Simulation summary

According to DFT (LDA), a perovskite SrTiO₃/BaTiO₃ (001) superlattice (2 and 2 cation planes in turn, stress-free) (remark: not checked against measurements) has an energy relative to 0.5 perovskite SrTiO3 + 0.5 perovskite BaTiO3 of 16.0 meV per formula unit.
According to HSE06 on r2SCAN+rVV10 geometries, Sr-site-substituted SrTiO₃ in the perovskite structure (4 Ba per 8 f.u.) (one quasi-random cell, stress-free) (remark: not checked against measurements) has an energy relative to 0.5 perovskite SrTiO3 + 0.5 perovskite BaTiO3 of 22.6 meV per formula unit.